First-principles data

At the optB86b-vdW on r²SCAN geometries level, Ni at the Ta position (NiTa) in TaN in P-6m2 (remark: not checked against measurements) shows a solution energy of Ni relative to bulk Ni and bulk Ta of 3.42 eV. At the PBEsol level, C in Fd-3m (under [110] uniaxial compressive stress) shows a compressive Cauchy stress at a compressive strain of 0.8% of 9.51 GPa, a compressive Cauchy stress at a compressive strain of 2% of 24.7 GPa, a compressive Cauchy stress at a compressive strain of 4% of 52.5 GPa, a compressive Cauchy stress at a compressive strain of 6% of 83.6 GPa, a compressive Cauchy stress at a compressive strain of 8% of 118.3 GPa and a compressive Cauchy stress at a compressive strain of 10% of 156.8 GPa. According to r²SCAN ΔSCF, an O atom (neighbours Ga at 1.84 Å (which has 4 O), Zn at 1.90 Å (4 O), In at 2.09 Å (5 O); 3.32 Å from the defect) at an O vacancy holding one H (charge -1; as H on metal; the missing O was bonded to 1 In, 1 Ga and 1 Zn; nearest metals Zn at 1.5 Å, Ga at 1.9 Å, In at 2.2 Å, Zn at 2.7 Å and In at 3.1 Å) in amorphous InGaZnO4 of low density (5.24 g/cm³) (remark: not checked against measurements; a learned potential made the glass; metals trap two of the electrons, and in HSE06 such forms are almost never as stable as charge +1; without the cell's charged background, about 0.2 eV higher per unit of positive charge) has an O 1s core-level binding energy shift relative to the O average in the defect-free film of 0.06 eV. At the ωB97M-V//ωB97X-D3(BJ) level, the gas-phase dissociation RuCpEt(CO)2⁺ → RuCp(CO)2 + C2H5⁺ (remark: not checked against measurements) shows a D(0 K) of 2.60 eV. At the LAK on r²SCAN geometries level, an O atom (bonded to 1 In and 2 Zn at 1.93 to 2.05 Å) in amorphous InGaZnO_x (In/Ga/Zn molar ratio 3/1/2) (defect-free, melt-quenched sample 6) (remark: such values missed their lab check; a learned potential made the glass) shows a ¹⁷O quadrupolar coupling constant C_Q of 2.69 MHz. At the rev-vdW-DF2 level, an adlayer of NiCp on Al/Ni-terminated NiAl(110) (1.64 nm² of surface per periodic cell) (remark: not checked against measurements) shows an average formation energy per adsorbate at a coverage of 0.6 nm⁻², relative to bulk Ni and gas-phase CH<sub>4</sub> and H<sub>2</sub> of 4.98 eV, an average formation energy per adsorbate at a coverage of 1.2 nm⁻², relative to bulk Ni and gas-phase CH<sub>4</sub> and H<sub>2</sub> of 5.00 eV, an average formation energy per adsorbate at a coverage of 1.8 nm⁻², relative to bulk Ni and gas-phase CH<sub>4</sub> and H<sub>2</sub> of 5.02 eV, an average formation energy per adsorbate at a coverage of 2.4 nm⁻², relative to bulk Ni and gas-phase CH<sub>4</sub> and H<sub>2</sub> of 5.02 eV, an average formation energy per adsorbate at a coverage of 3.0 nm⁻², relative to bulk Ni and gas-phase CH<sub>4</sub> and H<sub>2</sub> of 5.15 eV and an average formation energy per adsorbate at a coverage of 3.7 nm⁻², relative to bulk Ni and gas-phase CH<sub>4</sub> and H<sub>2</sub> of 5.34 eV. According to LAK + Boltzmann transport with a constant mean free path, HfSb in P2<sub>1</sub>3 (relaxed using the r2SCAN functional) (remark: not checked against measurements) has a Δρ<sub>⊥</sub>/ρ<sub>0</sub> (orbital, averaged over three axes, Bλ = 100 T·nm) of 0.80 %, a Δρ<sub>⊥</sub>/ρ<sub>0</sub> (orbital, averaged over three axes, Bλ = 1000 T·nm) of 26 %, an orbital magnetoresistance with field parallel to current (average of three axes, B times mean free path = 100 T nm) of 0.21 % and an orbital magnetoresistance with field parallel to current (average of three axes, B times mean free path = 1000 T nm) of 5.1 %. According to optB86b-vdW on r²SCAN geometries, Ga at the Si position (GaSi) in TiSi<sub>2</sub> in Fddd (chemical-potential range limited by precipitation of the pure elements or by vacancies forming spontaneously, without other compounds as competing phases) (remark: not checked against measurements) has a solution energy of Ga under Ti-rich conditions, relative to bulk Ga of -0.32 eV and a solution energy of Ga under Si-rich conditions, relative to bulk Ga of 0.51 eV.